rev-vdW-DF2 predicts that the reaction Ru(cymene)(chd)* + O* → Ru(chd)* + cyclo[C(CH(CH3)2)CHCHC(CH3)(O)CHCH]* on Ru(10-15) (chd: 1,3-cyclohexadiene, cymene: p-cymene) (remark: the barrier may be far too high, as the path may not begin at the reactant's lowest pose) has a Ru–C distance in the transition state, breaking bond of 3.76 angstrom, a C-O bond length in the transition state (forming bond) of 1.91 angstrom, an absolute value of the transition-state imaginary frequency, frozen slab of 321 cm⁻¹, a q_Bader(ads) at the TS of -1.44 e and a ΔE_ZPE‡ for the forward reaction of -0.07 eV.